## Fr2NaDyI6 in Fm-3m
HSE06 hybrid DFT results
remark: 4f levels left out
theoretical least direct gap: 4.22 eV
theoretical band gap with spin-orbit coupling: 3.97 eV
theoretical least direct gap with spin-orbit coupling: 3.97 eV

## PrAsTe in Pnma
HSE06 hybrid DFT results
remark: 4f levels left out
theoretical least direct gap: 0.48 eV
theoretical band gap with spin-orbit coupling: 0.40 eV
theoretical least direct gap with spin-orbit coupling: 0.44 eV

## B2S2O9 in C2
HSE06 hybrid DFT results
theoretical least direct gap: 9.36 eV
theoretical band gap with spin-orbit coupling: 9.10 eV

## KGdCl4 in P-1
HSE06 hybrid DFT results
theoretical least direct gap: 5.85 eV

## ZnAl2Te3Se in P1
GW (G0W0@r2SCAN) results
theoretical least direct gap: 3.01 eV
quasiparticle weight at valence top: 0.78
quasiparticle weight at conduction bottom: 0.79
theoretical band gap with spin-orbit coupling: 2.65 eV
theoretical least direct gap with spin-orbit coupling: 2.81 eV

## CoTiF6 in C2/m
r2SCAN+U results
theoretical least direct gap: 3.01 eV

## PbLa2S4 in I-42d
HSE06 hybrid DFT results
theoretical least direct gap: 3.07 eV
theoretical band gap with spin-orbit coupling: 2.53 eV
theoretical least direct gap with spin-orbit coupling: 2.80 eV

## K9Y3Si12O32F2 in P-1
HSE06 hybrid DFT results
theoretical least direct gap: 6.48 eV
theoretical band gap with spin-orbit coupling: 6.48 eV

## TlPdH2Cl8 in P-1
HSE06 hybrid DFT results
theoretical least direct gap: 2.12 eV

## AgGaSiS4 in I-4
HSE06 hybrid DFT results
theoretical least direct gap: 3.91 eV
theoretical band gap with spin-orbit coupling: 3.54 eV

## Ca2CrTaO6 in P21/m
HSE06 hybrid DFT results
theoretical least direct gap: 4.14 eV
theoretical band gap with spin-orbit coupling: 3.95 eV

## LiDyW2O8 (lithium dysprosium double tungstate) in P2/c
HSE06 hybrid DFT results
remark: 4f levels left out
theoretical least direct gap: 5.22 eV
theoretical band gap with spin-orbit coupling: 5.07 eV
theoretical least direct gap with spin-orbit coupling: 5.18 eV